Simulation summary

formula & space group & case & theory & remark & result \\
\hline
β-brass (CuZn) & Pm-3m & single-crystalline, specularity parameter p = 0, average over crystal orientations & r²SCAN + a Boltzmann size-effect model & not checked against measurements; its bulk resistivity comes from a calculation that missed its lab check & electrical resistivity as a 5 nm thin film at 295 K 10.3 μΩ·cm; electrical resistivity as a 10 nm thin film at 295 K 7.28 μΩ·cm; electrical resistivity as a 20 nm thin film at 295 K 5.58 μΩ·cm; electrical resistivity as a 50 nm thin film at 295 K 4.51 μΩ·cm \\
α-ThSi2-type LaSi2 & I41/amd & (110) top surface, current along [1-10], single crystal with fully diffuse surfaces & r²SCAN + a Boltzmann size-effect model & not checked against measurements; its bulk resistivity comes from a calculation that missed its lab check & electrical resistivity as a 5 nm thin film at 295 K 36.6 μΩ·cm; electrical resistivity as a 10 nm thin film at 295 K 29.4 μΩ·cm; electrical resistivity as a 20 nm thin film at 295 K 25.6 μΩ·cm \\
intermetallic Al5W & P6_322 & single-crystalline, (10-10) top surface, in-plane current with I ⟂ [-12-10], specularity parameter p = 0 at all surfaces & r²SCAN + a Boltzmann size-effect model & not checked against measurements; its bulk resistivity comes from a calculation that missed its lab check & electrical resistivity as a 5 nm thin film at 295 K 45.7 μΩ·cm; electrical resistivity as a 10 nm thin film at 295 K 30.6 μΩ·cm; electrical resistivity as a 20 nm thin film at 295 K 22.0 μΩ·cm \\
intermetallic Ca2MgPd2 & Immm & single-crystalline, specularity parameter p = 0, average over crystal orientations & PBEsol + a Boltzmann size-effect model & not checked against measurements; its bulk resistivity comes from a calculation that missed its lab check & electrical resistivity as a 5 nm thin film at 295 K 20.3 μΩ·cm; electrical resistivity as a 10 nm thin film at 295 K 14.0 μΩ·cm; electrical resistivity as a 20 nm thin film at 295 K 10.5 μΩ·cm; electrical resistivity as a 50 nm thin film at 295 K 8.23 μΩ·cm \\
Ca2Pd3Ge (calcium palladium germanide) & R-3m & single-crystalline, (11-20) top surface, in-plane current with I ⟂ [1-10-1], specularity parameter p = 0 at all surfaces & r²SCAN + a Boltzmann size-effect model & not checked against measurements; its bulk resistivity comes from a calculation that missed its lab check & electrical resistivity as a 5 nm thin film at 295 K 38.5 μΩ·cm; electrical resistivity as a 10 nm thin film at 295 K 26.4 μΩ·cm; electrical resistivity as a 20 nm thin film at 295 K 20.0 μΩ·cm \\
D019 MoRh3 & P6_3/mmc & single-crystalline, specularity parameter p = 0, average over crystal orientations & r²SCAN + a Boltzmann size-effect model & not checked against measurements; its bulk resistivity comes from a calculation that missed its lab check & electrical resistivity as a 5 nm thin film at 295 K 30.0 μΩ·cm; electrical resistivity as a 10 nm thin film at 295 K 24.9 μΩ·cm; electrical resistivity as a 20 nm thin film at 295 K 22.2 μΩ·cm; electrical resistivity as a 50 nm thin film at 295 K 20.6 μΩ·cm \\
211 MAX phase Ta2AlC & - & single-crystalline, specularity parameter p = 0, average over crystal orientations & r²SCAN+SOC + a Boltzmann size-effect model & not checked against measurements; its bulk resistivity comes from a calculation that missed its lab check & electrical resistivity as a 5 nm thin film at 295 K 65.9 μΩ·cm; electrical resistivity as a 10 nm thin film at 295 K 51.3 μΩ·cm; electrical resistivity as a 20 nm thin film at 295 K 43.6 μΩ·cm; electrical resistivity as a 50 nm thin film at 295 K 39.0 μΩ·cm \\
D022 Al3V & - & D0_22 structure, orientation-averaged, single crystal, diffuse surface scattering (p = 0) & r²SCAN + a Boltzmann size-effect model & not checked against measurements; its bulk resistivity comes from a calculation that missed its lab check & electrical resistivity as a 5 nm thin film at 295 K 131 μΩ·cm; electrical resistivity as a 10 nm thin film at 295 K 89.4 μΩ·cm; electrical resistivity as a 20 nm thin film at 295 K 64.8 μΩ·cm; electrical resistivity as a 50 nm thin film at 295 K 47.1 μΩ·cm \\
intermetallic Ni2In3 & P-3m1 & single-crystalline, specularity parameter p = 0, average over crystal orientations & r²SCAN + a Boltzmann size-effect model & not checked against measurements; its bulk resistivity comes from a calculation that missed its lab check & electrical resistivity as a 5 nm thin film at 295 K 21.2 μΩ·cm; electrical resistivity as a 10 nm thin film at 295 K 14.8 μΩ·cm; electrical resistivity as a 20 nm thin film at 295 K 11.2 μΩ·cm; electrical resistivity as a 50 nm thin film at 295 K 8.83 μΩ·cm \\
intermetallic Li2RhAl & F-43m & single-crystalline, (001) top surface, in-plane current with I ⟂ [110], specularity parameter p = 0 at all surfaces & r²SCAN + a Boltzmann size-effect model & not checked against measurements; its bulk resistivity comes from a calculation that missed its lab check & electrical resistivity as a 5 nm thin film at 295 K 17.8 μΩ·cm; electrical resistivity as a 10 nm thin film at 295 K 12.8 μΩ·cm; electrical resistivity as a 20 nm thin film at 295 K 10.0 μΩ·cm \\
intermetallic PdCd & P4/mmm & single-crystalline, (101) top surface, in-plane current with I ⟂ [010], specularity parameter p = 0 at all surfaces & r²SCAN + a Boltzmann size-effect model & not checked against measurements; its bulk resistivity comes from a calculation that missed its lab check & electrical resistivity as a 5 nm thin film at 295 K 9.18 μΩ·cm; electrical resistivity as a 10 nm thin film at 295 K 6.42 μΩ·cm; electrical resistivity as a 20 nm thin film at 295 K 4.81 μΩ·cm \\
TiSi2-type TiGe2 & - & averaged over crystal orientations, single-crystalline, specularity p = 0, a shortest and c longest axis & r²SCAN + a Boltzmann size-effect model & not checked against measurements; its bulk resistivity comes from a calculation that missed its lab check & electrical resistivity as a 5 nm thin film at 295 K 27.8 μΩ·cm; electrical resistivity as a 10 nm thin film at 295 K 21.0 μΩ·cm; electrical resistivity as a 20 nm thin film at 295 K 17.3 μΩ·cm; electrical resistivity as a 50 nm thin film at 295 K 15.1 μΩ·cm \\
intermetallic ZrIr & Cmcm & (011) single crystal, transport along [100], fully diffuse surface scattering (p = 0) & r²SCAN + a Boltzmann size-effect model & not checked against measurements; its bulk resistivity comes from a calculation that missed its lab check & electrical resistivity as a 5 nm thin film at 295 K 11.8 μΩ·cm; electrical resistivity as a 10 nm thin film at 295 K 9.80 μΩ·cm; electrical resistivity as a 20 nm thin film at 295 K 8.62 μΩ·cm \\
L12 NbZn3 & Pm-3m & (111) top surface, current along [10-1], single crystal with fully diffuse surfaces & r²SCAN + a Boltzmann size-effect model & not checked against measurements; its bulk resistivity comes from a calculation that missed its lab check & electrical resistivity as a 5 nm thin film at 295 K 21.8 μΩ·cm; electrical resistivity as a 10 nm thin film at 295 K 17.2 μΩ·cm; electrical resistivity as a 20 nm thin film at 295 K 14.5 μΩ·cm \\
L10 PtZn & - & single-crystalline, (100) top surface, in-plane current with I ⟂ [010], specularity parameter p = 0 at all surfaces & r²SCAN + a Boltzmann size-effect model & not checked against measurements; its bulk resistivity comes from a calculation that missed its lab check & electrical resistivity as a 5 nm thin film at 295 K 10.8 μΩ·cm; electrical resistivity as a 10 nm thin film at 295 K 6.87 μΩ·cm; electrical resistivity as a 20 nm thin film at 295 K 4.69 μΩ·cm \\
epsilon-NiIn & P6/mmm & single-crystalline, specularity parameter p = 0, average over crystal orientations & RPBE + a Boltzmann size-effect model & not checked against measurements; its bulk resistivity comes from a calculation that missed its lab check & electrical resistivity as a 5 nm thin film at 295 K 48.5 μΩ·cm; electrical resistivity as a 10 nm thin film at 295 K 35.1 μΩ·cm; electrical resistivity as a 20 nm thin film at 295 K 27.6 μΩ·cm; electrical resistivity as a 50 nm thin film at 295 K 22.8 μΩ·cm \\